Simulation summary

Sc at the Σ13 (510)[001] symmetric tilt grain boundary in bcc Mo, one solute atom per 0.76 nm² by PBEsol (remark: the same calculation in r2SCAN missed its lab check) → minimum segregation energy over all sites, relative to a substitutional site in bulk Mo (negative if bound) -0.97 eV